{"compound": "BIBO (BiB3O6)", "system": "gap: HSE06, wavelength: 589, thickness: 500", "method": "PBE with spin-orbit coupling, by independent particles and with the shift to HSE06's gap, at long wavelengths", "n(0) (IPA, with SOC)": 1.86, "static birefringence Δn (IPA, with SOC)": 0.151}
{"compound": "Mg3SbN", "space_group": "Pm-3m", "system": "gap: HSE06, wavelength: 589, thickness: 500", "method": "PBE with spin-orbit coupling, by independent particles and with the shift to HSE06's gap, at long wavelengths", "n(0) (IPA, with SOC)": 3.39, "static birefringence Δn (IPA, with SOC)": 0.000}